DFT results

Task: estimate the r2SCAN+D3(BJ) result for KB2AsO6 [R-3].
Answer: mean electronic relative permittivity 2.820, long-wavelength refractive index (mean over directions) 1.679 and birefringence (extraordinary less ordinary index) -0.198

Q: What does DFT (PBEsol) give for monoclinic AlAgGeSe2S2 [C2]?
A: The mean electronic relative permittivity is 7.723 and the long-wavelength refractive index (mean over directions) is 2.779.

Q: What does r2SCAN meta-GGA give for K3GeSe3 [C2/m]?
A: The mean electronic relative permittivity is 4.037 and the long-wavelength refractive index (mean over directions) is 2.009.

Task: estimate the AM05 result for monoclinic Mg2Si2PAs3 [C2] (remark: doubtful).
Answer: mean electronic relative permittivity 9.726 and long-wavelength refractive index (mean over directions) 3.119